DFT results

Formula	System	Functional	Remark	Result
the reaction COH* → OH* + C* on Mo(111)	-	harmonic transition-state theory on optB88-vdW//rev-vdW-DF2	the same calculation in rev-vdW-DF2 missed its lab check on barriers	log10 k<sub>fwd</sub> (s⁻¹) at 200 °C 10.2; log10 k<sub>fwd</sub> (s⁻¹) at 300 °C 10.7; log10 k<sub>fwd</sub> (s⁻¹) at 400 °C 11.1; 300 °C reverse rate constant per site at unit coverages, log10(k/s⁻¹) -1.0
the reaction Al(CH3)3I* + TiI3* → Al(CH3)2I* + Ti(CH3)I3* on Al-terminated Al3Ti(110)	-	harmonic transition-state theory on optB88-vdW//rev-vdW-DF2	the same calculation in rev-vdW-DF2 missed its lab check on barriers; only an estimate, as no saddle converged	log10(k<sub>f</sub>/s⁻¹) at 200 °C, per site at unit coverages 7.4; log10(k<sub>f</sub>/s⁻¹) at 300 °C, per site at unit coverages 8.3; log10(k<sub>f</sub>/s⁻¹) at 400 °C, per site at unit coverages 8.9
loss of one F atom from adsorbed RuOF<sub>2</sub> to the Ru(0001) surface, leaving RuOF* and F*	-	harmonic transition-state theory on r2SCAN+rVV10//rev-vdW-DF2	the same calculation in rev-vdW-DF2 missed its lab check on barriers; may be bound too weakly, as this method favours another spin	log10 k<sub>fwd</sub> (s⁻¹) at 200 °C 10.1; log10 k<sub>fwd</sub> (s⁻¹) at 300 °C 10.6; log10 k<sub>fwd</sub> (s⁻¹) at 400 °C 11.0; 300 °C reverse rate constant per site at unit coverages, log10(k/s⁻¹) 8.5; log10 of the reactive sticking coefficient at 300 °C 0.0
dissociation of adsorbed OH into H* and O* on Ir(111) at an O precoverage of 9.7 nm⁻²	periodic surface cell of 1.03 square nanometres	harmonic transition-state theory on RPBE//rev-vdW-DF2	the layer rearranges into a higher form than its reference, and a lower one may exist; the barrier may be too high, as the path starts above the reactants' lowest state; the search may have missed a lower arrangement of the layer	log10 k<sub>fwd</sub> (s⁻¹) at 200 °C -6.1; log10 k<sub>fwd</sub> (s⁻¹) at 300 °C -2.9; log10 k<sub>fwd</sub> (s⁻¹) at 400 °C -0.7; 300 °C reverse rate constant per site at unit coverages, log10(k/s⁻¹) 7.1